Computed values

an As dangling bond (backed by one As, one Ga and one In) with added SH near the interface of Al2O3 on As-terminated In0.5Ga0.5As(001) (interface 1 (Al2O3 on the upper As-terminated In0.5Ga0.5As(001) face), 0.9 Å into the In0.5Ga0.5As) was studied in r2SCAN (remark: one site in one model; the site was built around H, so may be tight; a lower structure may be missing; the passivant doesn't stay bonded at the defect; the defect moves or rebonds away from this site; not checked against measurements), where its E_bind (>0 = bound) relative to free SH•, charge -1 before and after equals 1.63 eV.
a Si dangling bond (backed by three C) with added SH near the interface of SiO2 on the polar faces of 4H-SiC (model 3) (0.7 Å into the 4H-SiC from interface 1, the Si face, (0001), of 4H-SiC against SiO2) was studied in r2SCAN (remark: one site in one model; the site was built around H, so may be tight; a lower structure may be missing; its depth differs with its charge; not checked against measurements), where its E_bind (>0 = bound) relative to free SH•, charge 0 before and after equals 3.48 eV, its binding energy (positive if bound) relative to a free SH radical (Fermi level at the VBM of 4H-SiC) equals 2.41 eV, its binding energy (positive if bound) relative to a free SH radical (Fermi level at mid-gap of 4H-SiC) equals 3.48 eV and its binding energy (positive if bound) relative to a free SH radical (Fermi level at the CBM of 4H-SiC) equals 3.32 eV.